Calculated properties

We ran HSE06 on a substitutional Co impurity at the Fe site (14-fold site) in Fe4Al3B2 (P4/mmm) (substitution level 1/16) and found that its electronic density of states near the Fermi level (within about 0.4 eV) is 0.129 states/eV per atom.
When the cesium dibromoiodide (10-10) surface (R-3m) (thickness t = 11.1 Å) is calculated with r2SCAN, the E_vac − E_CBM is 3.98 eV.